Calculated properties

Q: What does r2SCAN+rVV10 give for a (010) slab of π-ErBO3?
A: The γ_surf is 1.15 J/m^2.

Task: estimate the GGA-PBEsol result for a (210) slab of cubic ZnV3 (Pm-3n).
Answer: γ_surf 2.48 J/m^2

Q: What does r²SCAN give for a (331) slab of cubic ordered ZnTe0.125Se0.875 (F-43m)?
A: The γ_surf is 0.53 J/m^2.

Task: estimate the r²SCAN result for a (0001) slab of hexagonal Au4PdSr (P-6m2).
Answer: γ_surf 1.08 J/m^2

Q: What does r2SCAN+D4 give for the (01-12) surface of Ac2Ge2Te (R-3m)?
A: The γ_surf is 0.68 J/m^2.

Q: What does r²SCAN give for the (510) surface of Cd4ZnO5 (Cmc21)?
A: The γ_surf is 0.95 J/m^2.

Q: What does r2SCAN+U give for a (10-1) slab of monoclinic CuNaO2 (C2/m)?
A: The γ_surf is 0.34 J/m^2.

Q: What does r2SCAN+rVV10 give for the (311) surface of zinc-blende InP (F-43m) (remark: may be polar)?
A: The γ_surf is 1.03 J/m^2.
Measurements on InP (F-43m) find a surface energy of 0.86 J/m² (single crystal, (110) face, indentation bend fracture).

Task: estimate the r2SCAN+rVV10 result for a (113) slab of orthorhombic CIF3 (Cmce).
Answer: γ_surf 0.09 J/m^2

Task: estimate the r2SCAN+rVV10 result for the (401) surface of Y4NCl5 (C2/m).
Answer: γ_surf 0.45 J/m^2

Task: estimate the r²SCAN result for a (10-11) slab of rhombohedral Fe9Lu2Tm (R-3m).
Answer: γ_surf 1.93 J/m^2

Q: What does r²SCAN give for a (11-20) slab of rhombohedral ScSbO3 (R3m)?
A: The γ_surf is 1.12 J/m^2.

Q: What does r²SCAN give for the (103) surface of ErNi2Si2 (I4/mmm) (no spin)?
A: The γ_surf is 1.63 J/m^2.

Q: What does r²SCAN give for the (101) surface of marcasite-type RuAs2 (Pnnm)?
A: The γ_surf is 1.39 J/m^2.

Q: What does r²SCAN give for a (0001) slab of rhombohedral Nb2Hf2C3 (R-3m)?
A: The γ_surf is 2.59 J/m^2.

Q: What does r2SCAN+rVV10 give for a (211) slab of tetragonal Au8Mn (I4/mmm)?
A: The γ_surf is 1.38 J/m^2.

Task: estimate the r2SCAN+U result for the (01-15) surface of NiGeO3 (R3c).
Answer: γ_surf 1.50 J/m^2

Task: estimate the r2SCAN+rVV10 result for a (102) slab of tetragonal ordered ZnGe0.5Si0.5P2 (I-4).
Answer: γ_surf 1.13 J/m^2

Task: estimate the r²SCAN result for a (211) slab of cubic Rh3HfB (Pm-3m).
Answer: γ_surf 2.41 J/m^2

Task: estimate the r²SCAN result for a (10-1) slab of monoclinic Lu3LaS6 (P21/m).
Answer: γ_surf 0.80 J/m^2

Q: What does r²SCAN give for a (110) slab of tetragonal Nb3Si (I-4)?
A: The γ_surf is 2.29 J/m^2.

Task: estimate the r²SCAN result for the (11-21) surface of Fe6Ge2Si (P-62m).
Answer: γ_surf 1.51 J/m^2

Task: estimate the r2SCAN+rVV10 result for the (100) surface of Na2Bi4O7 (C2/c).
Answer: γ_surf 0.41 J/m^2

Q: What does r2SCAN+rVV10 give for a (201) slab of orthorhombic BrF5 (Cmc21)?
A: The γ_surf is 0.12 J/m^2.